According to r2SCAN+U+rVV10, FeNbO<sub>2</sub>F<sub>4</sub> (space group P2<sub>1</sub>, no. 4) has a density of 4.03 g/cm³ and an energy above competing phases of 17 meV/atom.

At the r2SCAN level, NiIn<sub>4</sub>C<sub>2</sub> (space group P2<sub>1</sub>, no. 4) shows a density of 4.73 g/cm³, an energy above competing phases of 80 meV/atom, a cohesive energy of 4.22 eV/atom and a states at Fermi level of 0.27 per eV per atom.

According to r2SCAN, ZnTa<sub>2</sub>N<sub>4</sub> (space group P6<sub>3</sub>mc, no. 186) has a density of 9.81 g/cm³, an energy above competing phases of 70 meV/atom and a cohesive energy of 6.17 eV/atom.

At the r2SCAN-L level, Ti<sub>3</sub>VN<sub>4</sub> (space group Pm-3m, no. 221) shows a density of 5.53 g/cm³ and a states at Fermi level of 0.32 per eV per atom.

At the r2SCAN level, Ta13Ge2 (space group Pnnm) (no spin) shows a density of 15.61 g/cm³, a cohesive energy of 7.55 eV/atom and a states at Fermi level of 0.712 per eV per atom.

According to r2SCAN+rVV10, Cs4Rb4AuTl6In5 (space group R-3) has a density of 5.84 g/cm³, an energy above competing phases of 0 meV/atom and a cohesive energy of 2.14 eV/atom.

At the r2SCAN level, Sc2NiPt2Si2 (space group Pbam) shows a density of 9.27 g/cm³, an energy above competing phases of -44 meV/atom, a cohesive energy of 5.96 eV/atom and a states at Fermi level of 0.29 per eV per atom.

At the r2SCAN+rVV10 level, IrZnGa (space group C2/c, no. 15) shows a density of 13.13 g/cm³, an energy above competing phases of 5 meV/atom, a cohesive energy of 4.50 eV/atom and a states at Fermi level of 0.10 per eV per atom.